DFT results

According to r2SCAN meta-GGA, Ti on Hf's site next to interstitial N in monoclinic HfO2 (P21/c) (net spin 0 μB at charge +3 and 1 μB at charge +2, in a metastable form at charge +3) (remark: such values missed their lab check) has a spectral width of the emission at T = 0 K (e⁻ capture, initial q = +3) of 0.58 eV.
At the rev-vdW-DF2//r2SCAN+rVV10 level, the reaction GaCH3(g) + NH2* → NH(GaH(CH3))* (insertion in a surface bond) at a surface In atom on H-passivated InN(0001), except at the reaction site (θ_H = 0.75 ML, neighbouring In site occupied by H, cell area 1.30 nm²) (remark: not checked against measurements; the surface rearranged as it relaxed) shows a reaction energy ΔE, separated reactants → product of -1.33 eV.
According to ωB97M-V/SMD//B3LYP-D4 with no outer waters, the reaction [V(H2O)6]³⁺ + C5H7O2⁻ ⇌ [V(C5H7O2)(H2O)4]²⁺ + 2 H2O in aqueous solution (ligand, in any protonation state: acetylacetonate) (remark: this method missed its lab check; the method's mean absolute error on like measurements is 9.3 log units) has a decadic logarithm of the complexation constant at 25 °C of 26.3 and a standard Gibbs free energy change for the reaction at 25 °C of -149.9 kJ/mol.
At the rev-vdW-DF2 level, the reaction CO* → C* + O* on Mo(110) precovered with 10.7 F per nm² (1.12 nm² cell) (remark: the layer has a lower arrangement that the search missed) shows a C-O separation at the saddle point for the dissociating bond of 1.79 Å, an imaginary frequency of the transition state (magnitude, rigid slab) of 485 cm^-1, a Bader charge on the adsorbate in the transition state (net) of -1.76 e and a ZPVE correction to the forward barrier height of -0.05 eV.
At the r2SCAN meta-GGA level, a complex of a substitutional Be impurity at the In site and a substitutional Si impurity at the In site (BeIn–SiIn) in zinc-blende InP (F-43m) (charge 0, Cs symmetry, local vibrational mode: the 3rd highest of 12 found about its light atoms) (remark: further local modes may be missing; the cell may be too small) shows an isotopic shift Δν in the harmonic approximation (³⁰Si relative to ²⁸Si at the Si atom of the defect) of -8.1 cm^-1.
According to HSE06-D3(BJ)//r2SCAN+rVV10, the reaction O-SiH3* + tBuOH → O-SiH2(OtBu)* + H2 (co-reactant's ligand exchange; following O-H* + SiH3(NiPr2) → O-SiH3* + HNiPr2; the grafted Si is bonded to one O of the surface) on α-cristobalite SiO2(101) with 4.9 single silanols per nm² (1.63 nm² cell) has a calculated thin-slab band gap including surface states before the reaction of 7.51 eV, a highest occupied level of the slab relative to the vacuum level before the reaction of -8.86 eV, an E_LUMO of the slab vs. vacuum (before the step) of -1.35 eV, a calculated E_gap (thin slab, incl. surface states, TS) of 5.84 eV, a calculated gap between the highest occupied and lowest unoccupied levels of the reacted thin slab (surface states included, any gaseous product removed) of 6.90 eV and a vacuum-aligned highest occupied eigenvalue of the slab in the final state without any gas-phase product of -7.84 eV.
According to optB88-vdW//rev-vdW-DF2, adsorbed SiBr2 on the Mo–Si-terminated t-MoSi2(110) surface (t = tetragonal) (remark: the same calculation in rev-vdW-DF2 missed its lab check on binding energies; some starts fell apart, so it may be short-lived) has a G_ads (harmonic), 10 Pa, 200 °C of -1.67 eV, a G_ads (harmonic), 10 Pa, 300 °C of -1.41 eV and a G_ads (harmonic), 10 Pa, 400 °C of -1.14 eV.
At the harmonic transition-state theory on r2SCAN+rVV10//rev-vdW-DF2 level, the elementary step cyclo[C(CC)CCHCHCH]_ads → CCHCHCHCCC_ads at the Al/Ru-terminated RuAl(110) surface (remark: the same calculation in rev-vdW-DF2 missed its lab check on barriers; the slab's lower magnetic state isn't used) shows a log10(kf/s⁻¹) at 200 °C of 2.7, a log10(kf/s⁻¹) at 300 °C of 4.7, a log10(kf/s⁻¹) at 400 °C of 6.2 and a log10(k_rev/s⁻¹) at 300 °C of 5.5.
At the DD-PBE0 on HSE06 geometries level, Bi on Ge's site next to a vacancy of Ge in diamond-cubic Ge (Fd-3m) (at the measured lattice, charge 0, spin 1/2, about Cs symmetry, nucleus: Ge with 4 Ge at 2.45 to 2.48 Å, 2.48 Å from the atom with the most spin, mean of 2 alike) (remark: probably depends on the cell's size; sensitive to the k-mesh; rough, as it's sensitive to the k-mesh; the isotropic part lacks core polarization) shows an isotropic ⁷³Ge hyperfine constant of -5.95 MHz and an anisotropic ⁷³Ge hyperfine coupling constant b (A∥ = a + 2b) of -2.35 MHz.
According to DFT (PBEsol), the Al_n cluster (n = 3) adsorbed on a 1T-phase HfS2 monolayer (without surface reaction) (remark: the same calculation in r2SCAN+rVV10 missed its lab check; the heaped form may be barely stable, or a saddle; the flat form isn't level) has a flat-lying to heaped or upright conversion energy of 0.39 eV.
At the r2SCAN+rVV10 on rescaled r2SCAN geometries level, interstitial Cl (Cl(i)) in Mo3Si (Pm-3n) (preferred site, Cl from HCl with H2 evolution) (remark: not checked against measurements) shows a solution energy E_sol excluding zero-point energy of 8.48 eV and an impurity solution energy after r2SCAN zero-point correction of 8.50 eV.
According to HISS, a substitutional Ni impurity at the Zn site (NiZn) in zincite (ZnO) (net magnetization 3 μB (q = +1), 2 μB (q = 0)) (remark: from an extrapolated curve; such barriers missed their lab check, and real ones can be far lower) has a classical activation energy for electron capture at charge +1, from the CC diagram of 0.38 eV.
At the r2SCAN+rVV10 level, an α-In2Se3-structured GaInS2Se monolayer ordered S-Ga-Se-In-S from its bottom face (the polar form is the one with its fourfold metal below, uniform polarization reversal at fixed lattice, at the transition state) (remark: not checked against measurements) shows an In-Se distance for In with 4 neighbors of 2.51 Å.
At the r2SCAN meta-GGA level, an O atom (bonded to 3 Ga; 3.25 Å from the defect) at an O vacancy (charge 0; the missing O was bonded to 3 Ga; nearest metals Ga at 1.5 Å, Ga at 1.6 Å, Ga at 2.3 Å, Ga at 3.4 Å and Ga at 3.4 Å) in Ga-Zn-O in the amorphous phase (Ga:Zn at. ratio 5:1) (remark: such values missed their lab check; a learned potential made the glass) shows a nuclear quadrupole coupling constant C_Q of ¹⁷O of 5.10 MHz and an EFG asymmetry parameter η of 0.30.
According to HSE06//r2SCAN+rVV10, the reaction HCl(g) → HCl(surface, split or whole) on 0.7 HCl nm⁻² on initially bare Si(111) with the (2×2) adatom–rest-atom reconstruction (simulation cell with a 1.53 nm² cross-section parallel to the surface) (remark: r2SCAN+rVV10 missed its lab check on metals; a rebuilt layer, which a real surface needn't reach) has a mean energy change of the reaction on going from zero to this coverage of -2.97 eV.
According to HSE06 hybrid DFT, a substitutional Ti impurity at the Zn site (TiZn) in ordered Mg0.25Zn0.75Se (P-43m) (alloy with an ordered atomic arrangement) (remark: this method missed its lab check on levels) has a zero-phonon line (ZPL) for hole capture at q = 0 of 1.59 eV, a Franck-Condon shift dFC for capture of a hole by a center of charge 0 of 0.35 eV, a mean phonon energy of the q → q + 1 hole-capture transition with q = 0 of 27 meV, a Huang–Rhys factor S (lower bound, hole capture, q = 0) of 13.2, a classical activation barrier to radiationless hole capture at a centre of charge 0 of 1.10 eV and a luminescence peak if a centre of charge 0 captures a hole radiatively of 1.24 eV.